When ScOCl (Pmmn) is measured, the formation enthalpy is -957.3 kJ/mol (298 K).
Task: estimate the r2SCAN result for scandium oxychloride [#129].
Answer: formation enthalpy -3.19 eV per atom